DFT results

Compound & Space group & Functional & Cell volume per atom [Å^3/atom] \\
\hline
LiSbS & P21/m & PET-MAD-S 1.6 (machine-learned potential) & 23.8 \\
Ca3Zn9InGa2 & Fmm2 & SevenNet-0 (machine-learned potential) & 20.0 \\
La$_2$Fe$_2$CoPtB$_4$ & C222 & HSEsol & 13.7 \\
La$_4$PdAg$_3$ & P4/mmm & PET-OMat-S (machine-learned potential) & 27.3 \\